Within DD-RSH-CAM, Al on C's site in 4H-SiC in P63mc (on the 2b site with 4 Si neighbours at a mean 1.88 Å) (remark: this charge state isn't settled) is found to have a closest aluminum–carbon distance, charge state +5 of 1.97 angstrom, a distance of the Al atom from the lattice site, charge +5 of 1.61 angstrom, a closest aluminum–carbon distance, charge state +4 of 2.00 angstrom, a distance of the Al atom from the lattice site, charge +4 of 1.55 angstrom, a closest aluminum–carbon distance, charge state +3 of 2.06 angstrom and a distance of the Al atom from the lattice site, charge +3 of 1.45 angstrom.